{"formula": "clean Al(111)", "case": "reaction SiCl4 → SiCl3* + Cl* (dissociative adsorption), surface supercell of 1.10 nm²", "xc": "r²SCAN+rVV10", "TS bond length of the Si–Cl bond that is cleaved [Å]": 2.20, "lower bound on the imaginary mode frequency at the first-order saddle point [cm⁻¹]": 171}